Compound & System & Functional & Remark & Segregation energy referenced to an interstitial site in bulk IrAl (negative values favor segregation) [eV] \\
\hline
interstitial O at the coincidence interface of IrAl(110) with Ta-terminated WC-type TaN(0001) & most stable interstitial site, one solute atom per 1.14 nm², matched at 9:16 surface cells, rotated by 5.9°, TaN strained by -0.4% and -4.2% & r2SCAN & not checked against measurements; an idealized interface, with no sites tried inside the TaN & -3.63 \\